Within HISS+SOC, TlZn2I5 (C2) is found to have a theoretical band gap Eg of 3.76 eV. ordered MoS0.75Se0.25Te (P3m1) was studied in HSE06, where its theoretical band gap Eg equals 0.00 eV. Within BLYP, NiCu6Zn (P4/mmm) (+1.5% biaxial strain parallel to (001)) is found to have a theoretical band gap Eg of 0.00 eV. F (fluorine) (R-3m) (external pressure of 2 GPa) was studied in HSE06+D3 (remark: doubtful: two programs disagree under rVV10), where its theoretical band gap Eg equals 5.75 eV. Sb4MnSe8 (R-3m) was studied in HSEsol, where its theoretical band gap Eg equals 0.00 eV. Within r2SCAN+rVV10, ordered PbZr0.5Ti0.5O3 (Pmm2) (-1.5% biaxial strain parallel to (001)) is found to have a theoretical band gap Eg of 2.67 eV. RbRhS2 (R3m) was studied in r2SCAN+rVV10, where its theoretical band gap Eg equals 1.30 eV. V2IrRh (Cmmm) ([100]–[001] shear strain: +1.8%) was studied in HSE06, where its theoretical band gap Eg equals 0.00 eV. Within PBEsol, CuGaSi2O6 (R3) (external pressure of 20 GPa) is found to have a theoretical band gap Eg of 1.06 eV. Within r2SCAN, V3MnIr4 (Cmmm) (remark: doubtful) is found to have a theoretical band gap Eg of 0.00 eV. Bi2SbTe3 (P-3m1) (-3% uniaxial strain along [0001]) was studied in LDA, where its theoretical band gap Eg equals 0.00 eV. BaSrMgH6 (P3m1) was studied in WC, where its theoretical band gap Eg equals 2.68 eV.